Computed values

Q: What does B3LYP-D4/C-PCM give for the first saddle point for oxidation of the Si-Si bond of SiF3-SiH2F, a cluster model of silicon, by the HO2⁻ anion in water (3 further explicit waters, etchant at 1 mol/L, multistep oxidation; at this point: Si-O forms and 2 H transfers)?
A: The interatomic distance r(Si-Si) for the bond to the departing group is 2.320 angstrom, the magnitude of the imaginary wavenumber is 128 cm⁻¹, the forming Si–O bond distance is 2.234 angstrom and the entering group–reaction centre–leaving group angle is 74 deg.

Q: What does B3LYP-D4/C-PCM give for the first transition state in the aqueous cleavage of the Si-Si bond of SiH2(NH2)-SiH3 (a cluster model of silicon-rich nitride) by HF2⁻ (3 further explicit waters, etchant at 1 mol/L, associative path; at this point: Si-F forms)?
A: The interatomic distance r(Si-Si) for the bond to the departing group is 2.340 angstrom, the magnitude of the imaginary wavenumber is 73 cm⁻¹, the forming Si–F bond distance is 2.837 angstrom and the entering group–reaction centre–leaving group angle is 68 deg.

Task: estimate the B3LYP-D4/C-PCM result for the first transition state in the aqueous cleavage of the Si-Si bond of SiH2(OH)-SiH3 (a cluster model of silicon) by OH⁻ with N(CH3)4⁺ (3 further explicit waters, etchant at 1 mol/L, its parts already together, associative path; at this point: Si-O forms).
Answer: interatomic distance r(Si-Si) for the bond to the departing group 2.342 angstrom, magnitude of the imaginary wavenumber 118 cm⁻¹, forming Si–O bond distance 2.456 angstrom and entering group–reaction centre–leaving group angle 78 deg

Task: estimate the B3LYP-D4/C-PCM result for the second transition state in the aqueous oxidation of the Si-Si bond of Si(SiH3)F2-SiH3 (a cluster model of silicon) by HO2⁻ (1 further explicit water, etchant at 1 mol/L, multistep oxidation; at this point: Si-O forms and Si-O breaks).
Answer: interatomic distance r(Si-Si) for the bond to the departing group 2.345 angstrom and magnitude of the imaginary wavenumber 66 cm⁻¹

Q: What does B3LYP-D4/C-PCM give for the first intermediate in the aqueous cleavage of the Si-Si bond of Si(OH)F-Si on an edge of a ten-atom cage cut from silicon and capped with H, as on a (100) face (a cluster model of silicon) by F⁻ with NH4⁺ (3 further explicit waters, etchant at 1 mol/L, its parts already together, associative path; at this point: adduct)?
A: The interatomic distance r(Si-Si) for the bond to the departing group is 2.366 angstrom.

Q: What does B3LYP-D4/C-PCM give for the first intermediate in the aqueous cleavage of the Si-Si bond of Si(NH2)3-SiH3 (a cluster model of silicon-rich nitride) by F⁻ (3 further explicit waters, etchant at 1 mol/L, associative path; at this point: adduct)?
A: The interatomic distance r(Si-Si) for the bond to the departing group is 2.371 angstrom, the Si–F distance to the incoming group is 1.821 angstrom and the angle of the new bond relative to the bond to the leaving group is 84 deg.

Task: estimate the B3LYP-D4/C-PCM result for transition state 2 for oxidative attack of aqueous ClO⁻ on the Si-Si bond of the Si model cluster SiH2F-SiH3 (3 further explicit waters, etchant at 1 mol/L, multistep oxidation; at this point: Si-O forms, Si-Si breaks and O-Cl breaks).
Answer: interatomic distance r(Si-Si) for the bond to the departing group 2.453 angstrom and magnitude of the imaginary wavenumber 380 cm⁻¹

Task: estimate the B3LYP-D4/C-PCM result for first TS, Si-Si cleavage of Si(OH)3-Si(SiH3)3 (Si cluster) by OH⁻, aq. (3 further explicit waters, etchant at 1 mol/L, associative path; at this point: Si-O forms and H transfer).
Answer: interatomic distance r(Si-Si) for the bond to the departing group 2.342 angstrom, magnitude of the imaginary wavenumber 190 cm⁻¹, forming Si–O bond distance 2.355 angstrom and entering group–reaction centre–leaving group angle 82 deg